[GGA-PBE] trigonal NaLi2Ga3S3Se3 (space group P31m, #157): Voigt–Reuss–Hill shear modulus = 21.88 GPa, Young's modulus (Voigt–Reuss–Hill average) = 57.18 GPa, highest zone-center phonon frequency of the computed cell = 311.3 1/cm, mixing energy relative to LiGaSSe and NaGaSSe in the P3m1 structure = 11.95 meV per atom, polycrystalline Poisson's ratio ν (Hill average) = 0.307, polycrystalline longitudinal sound velocity = 4.338 km/s
[PET-MAD-S 1.6 (machine-learned potential)] monoclinic ScAl2In3N6 (space group C2/m, #12): Voigt–Reuss–Hill shear modulus = 128.7 GPa, Young's modulus (Voigt–Reuss–Hill average) = 322.5 GPa